{"formula": "orthorhombic copper indium selenide (CuInSe2)", "sg": "Pmm2", "observed": "CuInSe2 (chalcopyrite, I-42d): density 5.77 g/cm³", "xc": "PBE", "calculated density [g/cc]": 5.490, "average nearest-neighbor distance [Å]": 2.501}
{"formula": "tetragonal AgLaW2Se8", "sg": "I-4", "xc": "PBEsol", "calculated density [g/cc]": 6.677, "average nearest-neighbor distance [Å]": 2.429, "lattice constant a [Å]": 6.280, "unit-cell edge length c [Å]": 15.72, "Ag-site bond length averaged over the 8 nearest neighbours [Å]": 2.979}
{"formula": "defect pyrochlore silver tantalate", "case": "+1.2% biaxial strain in the (110) plane", "observed": "unstrained AgTaO3 (perovskite type): density 9.244 g/cm³ (X-ray cell volume)", "xc": "r2SCAN", "calculated density [g/cc]": 7.797, "average nearest-neighbor distance [Å]": 2.110, "shortest center-to-vertex distance in the O coordination polyhedron [Å]": 1.956, "largest O–ligand distance in the first coordination shell [Å]": 1.989, "lattice strain Δd/d0 of the (110) planes [%]": -0.874}
{"formula": "beta-NiZn", "sg": "Pm-3m", "observed": "a = 2.92 Å (β, cP2)", "xc": "PBE", "calculated density [g/cc]": 8.497, "average nearest-neighbor distance [Å]": 2.507, "lattice constant a [Å]": 2.894, "Ni-site bond length averaged over the 8 nearest neighbours [Å]": 2.507}
{"formula": "BaSb2O6", "sg": "P-31m", "observed": "a = 5.3, c = 5.75 Å (PbSb2O6 type)", "xc": "PBEsol", "calculated density [g/cc]": 5.538, "average nearest-neighbor distance [Å]": 2.087, "lattice constant a [Å]": 5.340, "unit-cell edge length c [Å]": 5.790, "Ba-site bond length averaged over the 6 nearest neighbours [Å]": 2.708}
{"formula": "tetragonal Na2AuInP2", "sg": "P-4m2", "xc": "PBE", "calculated density [g/cc]": 5.367, "average nearest-neighbor distance [Å]": 2.792, "lattice constant a [Å]": 4.253, "unit-cell edge length c [Å]": 7.180, "Au-site bond length averaged over the 12 nearest neighbours [Å]": 3.011}
{"formula": "tetragonal CoPt3AgCd3", "sg": "P4mm", "xc": "PBE", "calculated density [g/cc]": 13.21, "average nearest-neighbor distance [Å]": 2.789, "lattice constant a [Å]": 4.119, "unit-cell edge length c [Å]": 8.072, "average first-shell bond length around the Pt site [Å]": 2.838}
{"formula": "monoclinic MgCdGe2O4", "sg": "Pm", "xc": "r2SCAN", "calculated density [g/cc]": 5.055, "average nearest-neighbor distance [Å]": 1.918, "lattice constant a [Å]": 4.886, "length of lattice vector b [Å]": 3.095, "unit-cell edge length c [Å]": 7.582, "β angle of the conventional unit cell [deg]": 97.56}
{"formula": "cubic Na3AsSe3", "sg": "P2_13", "case": "-2.4% biaxial strain in the (001) plane", "xc": "PBEsol", "calculated density [g/cc]": 3.808, "average nearest-neighbor distance [Å]": 2.634, "shortest center-to-vertex distance in the Se coordination polyhedron [Å]": 2.418, "largest Se–ligand distance in the first coordination shell [Å]": 2.420, "lattice strain Δd/d0 of the (001) planes [%]": 2.067}
{"formula": "trigonal Cd5HgS6", "sg": "P3m1", "xc": "PBEsol", "calculated density [g/cc]": 5.325, "average nearest-neighbor distance [Å]": 2.524, "lattice constant a [Å]": 4.130, "unit-cell edge length c [Å]": 20.16, "S-site bond length averaged over the 4 nearest neighbours [Å]": 2.526}
{"formula": "tetragonal Ca2AlNbO6", "sg": "P4/mmm", "xc": "PBE", "calculated density [g/cc]": 4.154, "average nearest-neighbor distance [Å]": 2.054, "lattice constant a [Å]": 3.904, "unit-cell edge length c [Å]": 7.766, "Ca-site bond length averaged over the 12 nearest neighbours [Å]": 2.769}
{"formula": "CdBeSeTe", "sg": "Pmm2", "xc": "LDA", "calculated density [g/cc]": 5.639, "average nearest-neighbor distance [Å]": 2.404, "lattice constant a [Å]": 3.990, "length of lattice vector b [Å]": 4.074, "unit-cell edge length c [Å]": 5.942, "Be-site bond length averaged over the 4 nearest neighbours [Å]": 2.360}
{"formula": "cubic ScRuCd2", "sg": "Fm-3m", "xc": "r2SCAN", "calculated density [g/cc]": 8.462, "average nearest-neighbor distance [Å]": 2.870, "lattice constant a [Å]": 6.628, "Cd-site bond length averaged over the 8 nearest neighbours [Å]": 2.870}
{"formula": "orthorhombic InAl2Sb3", "sg": "Imm2", "xc": "PBEsol", "calculated density [g/cc]": 4.775, "average nearest-neighbor distance [Å]": 2.690, "lattice constant a [Å]": 4.445, "length of lattice vector b [Å]": 13.31, "unit-cell edge length c [Å]": 6.277, "Sb-site bond length averaged over the 4 nearest neighbours [Å]": 2.721}
{"formula": "monoclinic Ba2LaRuO6", "sg": "C2/m", "case": "at 5 GPa", "xc": "PBE", "calculated density [g/cc]": 6.565, "average nearest-neighbor distance [Å]": 2.153, "shortest Ru nearest-neighbor distance [Å]": 1.961}
{"formula": "monoclinic SnSi4", "sg": "C2/m", "xc": "PBE", "calculated density [g/cc]": 3.564, "average nearest-neighbor distance [Å]": 2.492, "Sn-site bond length averaged over the 4 nearest neighbours [Å]": 3.075}
{"formula": "CdPbSbCl", "sg": "P3m1", "xc": "rev-vdW-DF2", "calculated density [g/cc]": 6.422, "average nearest-neighbor distance [Å]": 2.958, "lattice constant a [Å]": 3.797, "unit-cell edge length c [Å]": 19.75, "Sb-site bond length averaged over the 3 nearest neighbours [Å]": 2.891}
{"formula": "hexagonal TiMoTe4", "sg": "P-6m2", "xc": "rev-vdW-DF2", "calculated density [g/cc]": 6.937, "average nearest-neighbor distance [Å]": 2.756, "lattice constant a [Å]": 3.623, "unit-cell edge length c [Å]": 13.77, "Ti-site bond length averaged over the 6 nearest neighbours [Å]": 2.766}
{"formula": "trigonal niobium monotelluride (NbTe)", "sg": "P-3m1", "xc": "rVV10", "calculated density [g/cc]": 7.740, "average nearest-neighbor distance [Å]": 2.833, "lattice constant a [Å]": 3.519, "unit-cell edge length c [Å]": 26.47, "average first-shell bond length around the Nb site [Å]": 2.862}
{"formula": "tetragonal Ba2SrHf3O9", "sg": "P4/mmm", "xc": "PBE", "calculated density [g/cc]": 7.853, "average nearest-neighbor distance [Å]": 2.259, "lattice constant a [Å]": 4.187, "unit-cell edge length c [Å]": 12.56, "Hf-site bond length averaged over the 6 nearest neighbours [Å]": 2.094}
{"formula": "AuIn2", "sg": "Fm-3m", "observed": "density 10.3 g/cm³", "xc": "PBEsol", "remark": "doubtful", "calculated density [g/cc]": 10.21}
{"formula": "hexagonal ruthenium diselenide (RuSe2)", "sg": "P6_3/mmc", "observed": "RuSe2 (pyrite, Pa-3): density 8.25 g/cm³", "xc": "PBE+D3(BJ)", "calculated density [g/cc]": 7.307, "average nearest-neighbor distance [Å]": 2.491, "lattice constant a [Å]": 3.409, "unit-cell edge length c [Å]": 11.70, "shortest Ru nearest-neighbor distance [Å]": 2.491}
{"formula": "Hf4Al2CN", "sg": "P-3m1", "xc": "PBEsol", "calculated density [g/cc]": 10.43, "average nearest-neighbor distance [Å]": 2.408, "lattice constant a [Å]": 3.207, "unit-cell edge length c [Å]": 14.20, "Hf-site bond length averaged over the 3 nearest neighbours [Å]": 2.231}
{"formula": "cubic MoRuSi", "sg": "F-43m", "xc": "PBEsol", "calculated density [g/cc]": 7.847, "average nearest-neighbor distance [Å]": 2.492, "lattice constant a [Å]": 5.754, "Mo-site bond length averaged over the 4 nearest neighbours [Å]": 2.492}
{"formula": "C14 ZrMn2", "sg": "P6_3/mmc", "observed": "a = 5.039, c = 8.24 Å (hexagonal)", "xc": "LDA", "calculated density [g/cc]": 8.333, "average nearest-neighbor distance [Å]": 2.528, "lattice constant a [Å]": 4.806, "unit-cell edge length c [Å]": 8.013, "Zr-site bond length averaged over the 16 nearest neighbours [Å]": 2.867}
{"formula": "trigonal SnGeS2Se2", "sg": "P-3m1", "xc": "PBE+D3(BJ)", "calculated density [g/cc]": 5.089, "average nearest-neighbor distance [Å]": 2.578, "lattice constant a [Å]": 3.634, "unit-cell edge length c [Å]": 11.79, "Ge-site bond length averaged over the 6 nearest neighbours [Å]": 2.580}
{"formula": "trigonal RuZrTiN3", "sg": "P3m1", "xc": "PBEsol", "calculated density [g/cc]": 7.694, "average nearest-neighbor distance [Å]": 2.145, "lattice constant a [Å]": 3.185, "unit-cell edge length c [Å]": 6.930, "Ru-site bond length averaged over the 6 nearest neighbours [Å]": 2.107}
{"formula": "monoclinic ZrTi2SnS8", "sg": "P2", "xc": "rev-vdW-DF2", "calculated density [g/cc]": 3.725, "average nearest-neighbor distance [Å]": 2.460, "lattice constant a [Å]": 5.745, "length of lattice vector b [Å]": 7.134, "unit-cell edge length c [Å]": 6.116, "β angle of the conventional unit cell [deg]": 90.38}
{"formula": "cubic zinc(II) sulfide", "observed": "density 4.1 g/cm³ (sphalerite), a = 5.4 Å (sphalerite)", "xc": "PBEsol", "calculated density [g/cc]": 4.226, "average nearest-neighbor distance [Å]": 2.317, "lattice constant a [Å]": 5.350, "shortest Zn nearest-neighbor distance [Å]": 2.317}
{"formula": "monoclinic W3VSi8", "sg": "C2/m", "xc": "PBEsol", "calculated density [g/cc]": 8.655, "average nearest-neighbor distance [Å]": 2.576, "lattice constant a [Å]": 9.013, "length of lattice vector b [Å]": 9.009, "unit-cell edge length c [Å]": 4.512, "β angle of the conventional unit cell [deg]": 120.0}
{"formula": "Cs2Te", "sg": "P63/mmc", "observed": "Cs2Te (Pnma): density 4.3 g/cm³ (pycnometric)", "xc": "LDA", "calculated density [g/cc]": 5.072, "average nearest-neighbor distance [Å]": 3.677, "lattice constant a [Å]": 6.161, "unit-cell edge length c [Å]": 7.836, "average first-shell bond length around the Cs site [Å]": 3.978}
{"formula": "rutile FeF2", "sg": "P42/mnm", "observed": "density 4.28 g/cm³ (rutile), a = 4.7, c = 3.3 Å (rutile)", "xc": "PBE", "calculated density [g/cc]": 4.158, "average nearest-neighbor distance [Å]": 1.995, "lattice constant a [Å]": 4.727, "unit-cell edge length c [Å]": 3.355, "Fe-site bond length averaged over the 6 nearest neighbours [Å]": 2.099}